| compound | symmetry | theory | remark | formation energy [eV per atom] |
|---|---|---|---|---|
| ScAgTe$_2$ | P$\bar{4}$m2, No. 115 | BEEF-vdW | doubtful: it relaxed to a cell whose proportions differ from the given one's by over 8% | -0.75 |